{"formula": "alpha-NaHg", "case": "at 4 GPa", "xc": "optB88-vdW", "electronic density of states near the Fermi level (within about 0.4 eV) [states/eV per atom]": 0.367}
{"formula": "NbTiSn2Se8", "sg": "C2/m", "xc": "DFT (PBEsol)", "electronic density of states near the Fermi level (within about 0.4 eV) [states/eV per atom]": 0.446}
{"formula": "Pt2Re2Se5Te3", "sg": "P3m1", "xc": "r2SCAN+D3(BJ)", "electronic density of states near the Fermi level (within about 0.4 eV) [states/eV per atom]": 0.524, "near-EF spin polarization [%]": 18.23}
{"formula": "C12H12Cl4AgN2", "sg": "P-1", "case": "on the lattice of C12H12Cl4CuN2", "xc": "HSE06+D3(BJ)", "remark": "doubtful: a missing or small moment may come from starting with too little spin, or none", "electronic density of states near the Fermi level (within about 0.4 eV) [states/eV per atom]": 0.083}
{"formula": "WCrSi4C6", "sg": "P3m1", "case": "+2.4% biaxial strain in the (0001) plane", "xc": "MS0", "electronic density of states near the Fermi level (within about 0.4 eV) [states/eV per atom]": 0.179, "near-EF spin polarization [%]": 15.33, "largest local spin magnetic moment μ_spin [Bohr magnetons]": 2.151}
{"formula": "CoCu11", "sg": "C2/m", "case": "+4.5% biaxial strain in the (010) plane", "xc": "DFT (PBEsol)", "electronic density of states near the Fermi level (within about 0.4 eV) [states/eV per atom]": 0.544, "near-EF spin polarization [%]": -38.24, "largest local spin magnetic moment μ_spin [Bohr magnetons]": 1.345, "E(ε) − E(0) [meV atom⁻¹]": 37.82, "average in-plane stress (σxx + σyy)/2 (tensile > 0) [GPa]": 11.45}
{"formula": "HfTaTeSSe2", "sg": "Pm", "case": "+2.4% biaxial strain in the (001) plane, other dimensions held", "xc": "r2SCAN+rVV10", "electronic density of states near the Fermi level (within about 0.4 eV) [states/eV per atom]": 0.473, "E(ε) − E(0) [meV atom⁻¹]": 13.05, "average in-plane stress (σxx + σyy)/2 (tensile > 0) [GPa]": 3.322}
{"formula": "U2Ni3Al", "sg": "P63/mmc", "case": "+1.6% uniaxial strain along [11-20]", "xc": "DFT (PBEsol)", "electronic density of states near the Fermi level (within about 0.4 eV) [states/eV per atom]": 1.786, "near-EF spin polarization [%]": 19.06, "largest local spin magnetic moment μ_spin [Bohr magnetons]": 0.878, "E(ε) − E(0) [meV atom⁻¹]": 1.618, "axial stress under uniaxial loading (tensile positive) [GPa]": 2.062}
{"formula": "WPd3", "sg": "Pm-3m", "xc": "r2SCAN meta-GGA", "electronic density of states near the Fermi level (within about 0.4 eV) [states/eV per atom]": 1.355}
{"formula": "TaWSSe3", "sg": "P-3m1", "case": "at 8 GPa", "xc": "rVV10", "electronic density of states near the Fermi level (within about 0.4 eV) [states/eV per atom]": 0.361, "G_Hill [GPa]": 46.84, "isotropic Young's modulus in the Voigt–Reuss–Hill (VRH) scheme [GPa]": 121.5, "elastic tensor component C11 [GPa]": 209.8, "elastic tensor component C12 [GPa]": 71.78, "elastic tensor component C13 [GPa]": 45.54}
{"formula": "ordered NiIrGe0.5Si0.5", "sg": "P4/mmm", "xc": "TASK", "electronic density of states near the Fermi level (within about 0.4 eV) [states/eV per atom]": 0.577}
{"formula": "MgIn2AlSn2", "sg": "Ibam", "xc": "DFT (PBEsol)", "remark": "doubtful", "electronic density of states near the Fermi level (within about 0.4 eV) [states/eV per atom]": 0.348}
{"formula": "PuGe2", "sg": "C2/c", "xc": "optB86b-vdW+SOC", "electronic density of states near the Fermi level (within about 0.4 eV) [states/eV per atom]": 1.651, "largest local spin magnetic moment μ_spin [Bohr magnetons]": 4.641, "largest magnitude of the atomic orbital moment μL [Bohr magnetons]": 2.400}
{"formula": "NpNi2Si2", "sg": "I4/mmm", "xc": "AM05", "electronic density of states near the Fermi level (within about 0.4 eV) [states/eV per atom]": 2.146, "near-EF spin polarization [%]": 24.81, "largest local spin magnetic moment μ_spin [Bohr magnetons]": 3.270}
{"formula": "W2Mo2NbCrC6", "sg": "Cm", "case": "-3.6% biaxial strain in the (001) plane, other dimensions held", "xc": "DFT (PBEsol)", "electronic density of states near the Fermi level (within about 0.4 eV) [states/eV per atom]": 0.319, "E(ε) − E(0) [meV atom⁻¹]": 81.39, "average in-plane stress (σxx + σyy)/2 (tensile > 0) [GPa]": -39.14}
{"formula": "CrIn2Se2S2", "sg": "Imma", "case": "spins ferromagnetic", "xc": "r2SCAN meta-GGA", "electronic density of states near the Fermi level (within about 0.4 eV) [states/eV per atom]": 0.289, "near-EF spin polarization [%]": 36.55, "largest local spin magnetic moment μ_spin [Bohr magnetons]": 3.380}
{"formula": "TaMo3Se8", "sg": "P-6m2", "case": "+0.8% biaxial strain in the (0001) plane", "xc": "r2SCAN+D3(BJ)", "electronic density of states near the Fermi level (within about 0.4 eV) [states/eV per atom]": 0.193, "E(ε) − E(0) [meV atom⁻¹]": 1.736, "average in-plane stress (σxx + σyy)/2 (tensile > 0) [GPa]": 1.778}
{"formula": "MgCoNi3O8", "sg": "R-3m", "case": "+3% biaxial strain in the (11-20) plane, other dimensions held", "xc": "DFT-LDA", "electronic density of states near the Fermi level (within about 0.4 eV) [states/eV per atom]": 0.705}
{"formula": "HfMnRhRu", "sg": "P-42m", "xc": "DFT (PBEsol)", "electronic density of states near the Fermi level (within about 0.4 eV) [states/eV per atom]": 0.600, "near-EF spin polarization [%]": 56.56, "largest local spin magnetic moment μ_spin [Bohr magnetons]": 3.602}
{"formula": "Ba6ScPbO2", "sg": "P4/mmm", "case": "P4/mmm order with 33% unlike pairs", "xc": "r2SCAN meta-GGA", "electronic density of states near the Fermi level (within about 0.4 eV) [states/eV per atom]": 1.020, "relative energy E_rel (reference: Fm-3m ordering) [meV atom⁻¹]": -14.72}
{"formula": "Cd3InTa2Pd18", "sg": "I4mm", "xc": "HSE12s", "electronic density of states near the Fermi level (within about 0.4 eV) [states/eV per atom]": 0.316}
{"formula": "ZrNbNi12Sb2", "sg": "I4/mmm", "xc": "r2SCAN meta-GGA", "electronic density of states near the Fermi level (within about 0.4 eV) [states/eV per atom]": 0.568, "G_Hill [GPa]": 80.92, "isotropic Young's modulus in the Voigt–Reuss–Hill (VRH) scheme [GPa]": 213.1, "elastic tensor component C11 [GPa]": 267.2, "elastic tensor component C12 [GPa]": 158.3, "elastic tensor component C13 [GPa]": 152.4}
{"formula": "MnAu9Cu2", "sg": "P4/mmm", "xc": "PBEsol+SOC", "electronic density of states near the Fermi level (within about 0.4 eV) [states/eV per atom]": 0.388, "largest local spin magnetic moment μ_spin [Bohr magnetons]": 4.016, "largest magnitude of the atomic orbital moment μL [Bohr magnetons]": 0.020}
{"formula": "NbVS2Se2", "sg": "P-3m1", "case": "spins ferromagnetic", "xc": "LDA (VWN)", "electronic density of states near the Fermi level (within about 0.4 eV) [states/eV per atom]": 0.627, "near-EF spin polarization [%]": 5.34, "largest local spin magnetic moment μ_spin [Bohr magnetons]": 0.555}